DFT results

## VSiSb (P4/nmm)
r2SCAN+rVV10 results
average volume per atom: 16.2 Å³ per atom